Calculated properties

r²SCAN run on tetragonal FePtAl₂ [P4/mmm] finished: Curie transition temperature = 423 K, spin-wave stiffness = 328 meV Å², exchange stiffness constant = 4.9 pJ/m